DFT results

Compound, Symmetry, Functional, Formation energy [eV/atom]
Mn2Co2NiPtGa2, P-4m2, r2SCAN, -0.44
PtH2I6, C2/c, r²SCAN+rVV10, -0.07
Na2YF6, P-62m, r2SCAN, -3.27
Na3CoPd3O8, C2/m, r²SCAN+U, -1.10
Pd5Zn, Cmmm, r2SCAN, -0.24
LaCe(AsO4)2, I-4m2, r²SCAN+U, -2.68
C13H11ClN2OPt, P-1, r²SCAN+rVV10, -0.10
KMnPuCl6, P-31c, r²SCAN+U+rVV10, -2.10
CaAlB14, Imma, r2SCAN, -0.20
Yb2GeS4, P2_1/m, r2SCAN, -1.49
KCdTiCl6, C2/c, r²SCAN+U+rVV10, -1.80
SrCuIn, P2_1/m, r2SCAN, -0.31
C14H8AsF8N3S, C2/c, r²SCAN+rVV10, -0.55
C12H11Cl2MnN5O, Cc, r²SCAN+rVV10, -0.19
Ba4BiAsO, Cmcm, r²SCAN+rVV10, -1.75
SrBiO3, R-3, r2SCAN, -1.97
ThMg3Rh4, R-3m, r2SCAN, -0.67
Sr2PbNiO5, Cmc2_1, r²SCAN+U, -2.01
Ti4Rh3Ir, P4/mmm, r2SCAN, -0.83
Ce2GaNbN5, Cmc2_1, r2SCAN, -1.27
NaGaUCl6, P-31c, r²SCAN+U, -1.79
VRhSi, Pnma, r2SCAN, -0.76
TlCu5V3O13, P-1, r²SCAN+U, -1.57
TaW3, P2/m, r2SCAN, -0.08
SrCuMg30O32, P4/mmm, r²SCAN+U, -2.93
C18H12F4, P-1, r²SCAN+rVV10, -0.22
Mg2Zr2NiPtZn2, P-4m2, r2SCAN, -0.50
Mg4Ag2Zn2Ga, P-1, r2SCAN, -0.07
Hf2WPd, P4/mmm, r2SCAN, -0.35
Mg2Co12B7, Pm, r2SCAN, -0.09
Ba2SnGeSe5, Cmc21, r²SCAN+rVV10, -1.30
Eu2CuS3, Pnma, r2SCAN, -1.83